Computed values

formula & case & functional & remark & result \\
\hline
a-InGaZnO$_{4}$ & O atom (neighbours Zn at 1.86 Å (which has 3 O), In at 2.04 Å (5 O), In at 2.10 Å (5 O); 3.3 Å from the defect) at an O vacancy (charge +2; the missing O was bonded to 2 In and 1 Ga; nearest metals In at 2.3 Å, Ga at 2.9 Å, In at 3.0 Å, Ga at 3.7 Å and Ga at 3.8 Å), 1 eV broadening, energies calibrated against the measured ZnO peak & r2SCAN with half a core hole & not checked against measurements; a learned potential made the glass & oxygen K-edge photoabsorption cross section at peak 1 of 4 0.85 Mb; X-ray absorption cross-section σ at the 2nd of 4 O K-edge peaks 0.88 Mb; peak absorption cross section σ$_{peak}$ at the oxygen K edge (3rd peak out of 4) 0.95 Mb; maximum cross-section of the 4th of 4 peaks in the O K-edge absorption spectrum 0.46 Mb \\
amorphous In-Ga-Zn-O (In:Ga:Zn = 1:2:1) & O atom (neighbours Ga at 1.84 Å (which has 5 O), Ga at 1.87 Å (5 O), In at 2.08 Å (5 O)), undefected host, quenched structure no. 3, broadening width 1 eV, energies corrected to reproduce the experimental peak in ZnO & r2SCAN with half a core hole & not checked against measurements; a learned potential made the glass & oxygen K-edge photoabsorption cross section at peak 1 of 4 0.98 Mb; X-ray absorption cross-section σ at the 2nd of 4 O K-edge peaks 0.82 Mb; peak absorption cross section σ$_{peak}$ at the oxygen K edge (3rd peak out of 4) 1.04 Mb; maximum cross-section of the 4th of 4 peaks in the O K-edge absorption spectrum 0.80 Mb \\
amorphous In-Ga-Zn-O (In:Ga:Zn = 2:1:1) & O atom (neighbours In at 2.08 Å (which has 6 O), In at 2.15 Å (4 O), In at 2.15 Å (5 O), In at 2.57 Å (5 O); 3.49 Å from the defect) at an O vacancy (charge 0; the missing O was bonded to 4 In; nearest metals In at 1.9 Å, In at 2.2 Å, In at 2.6 Å, In at 2.7 Å and Zn at 3.2 Å), 1 eV broadening, energies calibrated against the measured ZnO peak & r2SCAN with a full core hole & not checked against measurements; a learned potential made the glass & oxygen K-edge photoabsorption cross section at peak 1 of 3 1.08 Mb; X-ray absorption cross-section σ at the 2nd of 3 O K-edge peaks 0.57 Mb; peak absorption cross section σ$_{peak}$ at the oxygen K edge (3rd peak out of 3) 0.46 Mb \\
amorphous In-Ga-Zn-O (In:Ga:Zn = 2:1:2) & O atom (neighbours Ga at 1.82 Å (which has 5 O), Zn at 1.87 Å (4 O), Zn at 1.95 Å (5 O)), undefected host, quenched structure no. 2, broadening width 1 eV, energies corrected to reproduce the experimental peak in ZnO & LAK with a full core hole on r2SCAN geometries & not checked against measurements; a learned potential made the glass & oxygen K-edge photoabsorption cross section at peak 1 of 4 1.02 Mb; X-ray absorption cross-section σ at the 2nd of 4 O K-edge peaks 1.03 Mb; peak absorption cross section σ$_{peak}$ at the oxygen K edge (3rd peak out of 4) 0.49 Mb; maximum cross-section of the 4th of 4 peaks in the O K-edge absorption spectrum 0.44 Mb \\
amorphous In-Ga-Zn-O (In:Ga:Zn = 4:2:3) & O atom (neighbours Zn at 1.86 Å (which has 4 O), Zn at 1.94 Å (4 O), In at 2.06 Å (4 O)), undefected host, quenched structure no. 3, broadening width 1 eV, energies corrected to reproduce the experimental peak in ZnO & r2SCAN with a full core hole & not checked against measurements; a learned potential made the glass & oxygen K-edge photoabsorption cross section at peak 1 of 3 0.81 Mb; X-ray absorption cross-section σ at the 2nd of 3 O K-edge peaks 1.17 Mb; peak absorption cross section σ$_{peak}$ at the oxygen K edge (3rd peak out of 3) 0.44 Mb \\
amorphous In-Ga-Zn oxide (In:Ga:Zn = 5:1:3) & O atom (neighbours Ga at 1.87 Å (which has 4 O), Zn at 1.88 Å (3 O), Zn at 1.91 Å (4 O); 2.86 Å from the defect) at an O vacancy (charge +2; the missing O was bonded to 2 In and 2 Zn; nearest metals In at 2.4 Å, Zn at 2.5 Å, Zn at 2.5 Å, In at 2.7 Å and Zn at 3.0 Å), 1 eV broadening, energy scale calibrated to ZnO's measured peak & LAK with a full core hole on r2SCAN geometries & not checked against measurements; a learned potential made the glass & oxygen K-edge photoabsorption cross section at peak 1 of 4 0.88 Mb; X-ray absorption cross-section σ at the 2nd of 4 O K-edge peaks 0.83 Mb; peak absorption cross section σ$_{peak}$ at the oxygen K edge (3rd peak out of 4) 0.51 Mb; maximum cross-section of the 4th of 4 peaks in the O K-edge absorption spectrum 0.42 Mb \\